{"compound": "Si_Se defect in a free-standing 2H-WSe2 monolayer", "method": "HSE", "remark": "not checked against measurements", "formation energy when neutral (from diamond-structure Si and solid Se) [eV]": 3.17}
{"compound": "O on Se's site in free-standing monolayer 1T-HfSe2", "method": "r2SCAN+rVV10", "remark": "not checked against measurements", "zero-charge defect formation energy, reservoirs O2 gas and elemental solid Se [eV]": -2.87}
{"compound": "complex of Re_Mo and a nearby H adatom in unsupported monolayer 2H-MoS2", "method": "rev-vdW-DF2", "remark": "not checked against measurements", "formation energy when neutral (from hcp Re, H2 gas and bcc Mo) [eV]": 2.65}
{"compound": "F_Se point defect in 1L Janus MoSSe (2H), free-standing", "method": "HSE", "remark": "not checked against measurements", "zero-charge defect formation energy, reservoirs F2 gas and elemental solid Se [eV]": -0.71}
{"compound": "substitutional P on the Se site in freestanding 1T-PtSe2 monolayer", "method": "HSE", "remark": "a hybrid suits the metal reservoir poorly; a lower bound, as the guest's own compounds aren't counted; not checked against measurements", "formation energy of the defect in its neutral state, Pt-rich, with P from black P [eV]": 0.19, "formation energy of the defect in its neutral state, Se-rich, with P from black P [eV]": 0.97}
{"compound": "Hf on Mo's site beside a vacancy of Se in free-standing monolayer 2H-MoSe2", "method": "HSE", "remark": "a lower bound, as the guest's own compounds aren't counted; not checked against measurements", "neutral defect formation energy under Mo-rich conditions, with μ_Hf referenced to hcp Hf [eV]": 0.97, "neutral defect formation energy under Se-rich conditions, with μ_Hf referenced to hcp Hf [eV]": -0.18}
{"compound": "N on S's site beside a vacancy of S across the layer in free-standing monolayer 2H-WS2", "method": "r2SCAN+rVV10", "remark": "not checked against measurements", "formation energy for q = 0, chemical potentials from N2 gas and α-S [eV]": 4.31}
{"compound": "N on Te's site in free-standing monolayer GaTe", "method": "r2SCAN+rVV10", "remark": "a lower bound, as the guest's own compounds aren't counted; not checked against measurements", "formation energy of the neutral defect under Ga-rich conditions, with μ_N referenced to N2 gas [eV]": 1.15, "formation energy of the neutral defect under Te-rich conditions, with μ_N referenced to N2 gas [eV]": 1.87}